Calculated properties

B2GP-PLYP-D3(BJ)//ωB97X-D3(BJ) gives the gas-phase dissociative electron attachment e⁻ + Si(nPr)(OMe)3 → Si(nPr)(OMe)2⁻ + OCH3 (remark: not checked against measurements) a thermochemical threshold energy at 0 K of 4.14 eV. r²SCAN-D4//ωB97X-D3(BJ) predicts that the gas-phase dissociative ionization e⁻ + PH2(NHtBu) → PH2 + NHtBu⁺ (rearranged) + 2 e⁻ (remark: not checked against measurements) has a thermochemical threshold energy at 0 K of 7.80 eV.